Calculated properties

We ran DFT-r2SCAN on an O atom (bonded to 3 Ga; 3.62 Å from the defect) at an O vacancy (charge +2; the missing O was bonded to 3 Ga; nearest metals Ga at 1.4 Å, Ga at 2.0 Å, Ga at 2.3 Å, Ga at 2.7 Å and Ga at 3.3 Å) in am-Ga2O3 (remark: such values missed their lab check; a learned potential made the glass) and found that its electric quadrupole coupling constant C_Q of the O-17 nucleus is 4.44 MHz and its electric field gradient asymmetry parameter is 0.20.
When an O atom (bonded to 3 Ga; 3.78 Å from the defect) at an O vacancy (charge +2; the missing O was bonded to 3 Ga; nearest metals Ga at 1.4 Å, Ga at 2.2 Å, Ga at 2.4 Å, Ga at 3.4 Å and Ga at 3.5 Å) in non-crystalline In-Ga oxide of metal composition In:Ga = 1:5 is calculated with LAK on r2SCAN geometries (remark: such values missed their lab check; a learned potential made the glass; the structure isn't a minimum in HSE06; includes a lasting rearrangement of the glass), the electric quadrupole coupling constant C_Q of the O-17 nucleus is 5.09 MHz.
When an O atom (bonded to 2 Ga and 2 Zn; 3.37 Å from the defect) at an O vacancy (charge +2; the missing O was bonded to 2 In, 1 Ga and 1 Zn; nearest metals In at 1.9 Å, Ga at 2.0 Å, In at 2.6 Å, In at 2.9 Å and Zn at 3.2 Å) in a-In–Ga–Zn–O with cation ratio In:Ga:Zn = 3:1:2 is calculated with HSE06 on r2SCAN geometries (remark: such values missed their lab check; a learned potential made the glass; includes a lasting rearrangement of the glass), the electric quadrupole coupling constant C_Q of the O-17 nucleus is -3.32 MHz.
When an O atom (bonded to 1 In and 3 Zn; 3.76 Å from the defect) at interstitial H (charge -1; as a hydroxyl; nearest metals Zn at 2.3 Å, Zn at 2.3 Å, Zn at 2.5 Å, Zn at 2.5 Å and In at 2.6 Å) in non-crystalline In-Zn oxide of metal composition In:Zn = 1:5 is calculated with LAK on r2SCAN geometries (remark: such values missed their lab check; a learned potential made the glass; it may ionize in a larger cell; metals trap two of the electrons, and in HSE06 such forms are almost never as stable as charge +1), the electric quadrupole coupling constant C_Q of the O-17 nucleus is -3.10 MHz.